Within r2SCAN meta-GGA, GaPd₇ (space group Fm-3m, no. 225) is found to have a states at the Fermi level of 1.35 per eV per atom. Al₃UC₃ (space group P6₃/mmc, no. 194) was studied in r2SCAN meta-GGA, where its bulk modulus equals 170 GPa.